- rubidium calcium trifluoride (RbCaF3) (#221): r²SCAN net spin moment 0.00 Bohr magnetons per atom
- MnPd4Au4 (I4/mmm): r²SCAN net spin moment 0.51 Bohr magnetons per atom